Calculated properties

We ran r2SCAN meta-GGA on CeEu2B2N4 (Immm) and found that its formation energy is -1.35 eV/atom.

We ran r2SCAN meta-GGA on the lanthanum palladium phosphide LaPd5P (P4/mmm) and found that its formation energy is -0.68 eV/atom.

When the sodium cadmium gold telluride NaCdAuTe2 (Pccm) is calculated with r2SCAN+rVV10, the formation energy is -0.52 eV/atom.

When C30H2F20O4Pt (P-1) is calculated with r2SCAN+rVV10, the formation energy is -0.72 eV/atom.

We ran r2SCAN+U on the lithium cobalt chromium oxide LiCoCrO4 (C2/c) and found that its formation energy is -1.80 eV/atom.

We ran r2SCAN meta-GGA on La3Pt2B2N3 (I4/mmm) and found that its formation energy is -1.32 eV/atom.

When olivine iron thiosilicate is calculated with r2SCAN meta-GGA, the formation energy is -0.60 eV/atom.

We ran r2SCAN meta-GGA on SrCo4Zn8 (I4/mmm) and found that its formation energy is -0.08 eV/atom.

When Cs2PaBr5F (I4mm) is calculated with r2SCAN+rVV10, the formation energy is -2.24 eV/atom.

We ran r2SCAN meta-GGA on Tl2Pb2Ge2O7 (P-3m1) and found that its formation energy is -1.43 eV/atom.

We ran r2SCAN meta-GGA on the sodium lithium uranium sulfide Na3LiU2S6 (C2/m) and found that its formation energy is -1.71 eV/atom.

When intermetallic Li2UPd5 (I4/mmm) is calculated with r2SCAN meta-GGA, the formation energy is -0.54 eV/atom.

When AgCuF3 (Imma) is calculated with r2SCAN meta-GGA, the formation energy is -1.55 eV/atom.

We ran r2SCAN meta-GGA on Cu2SF (Imma) and found that its formation energy is -0.77 eV/atom.

When intermetallic Cr3RuRh6 (P21/m) is calculated with r2SCAN meta-GGA, the formation energy is -0.11 eV/atom.

We ran r2SCAN+rVV10 on CsRbNa2I4 (P2/m) and found that its formation energy is -1.57 eV/atom.

When PdSiSeS2 (C2/m) is calculated with r2SCAN+rVV10, the formation energy is -0.57 eV/atom.

We ran r2SCAN+rVV10 on the thallium lead selenide Tl2Pb2Se3 (C2/m) and found that its formation energy is -0.53 eV/atom.

When intermetallic Mg3In13 (Amm2) is calculated with r2SCAN meta-GGA, the formation energy is -0.04 eV/atom.

We ran r2SCAN+rVV10 on SnH6C2OSF2 (P-1) and found that its formation energy is -0.80 eV/atom.

We ran r2SCAN meta-GGA on the copper scandium sulfide CuScS2 (P2/m) and found that its formation energy is -1.49 eV/atom.

We ran r2SCAN meta-GGA on the barium iridium germanide BaIr2Ge2 (I4/mmm) and found that its formation energy is -0.70 eV/atom.

We ran r2SCAN meta-GGA on the titanium tin boride Ti3SnB (P63/mmc) and found that its formation energy is -0.55 eV/atom.

When the silver copper plutonium sulfide AgCuPuS3 (P-1) is calculated with r2SCAN meta-GGA, the formation energy is -0.99 eV/atom.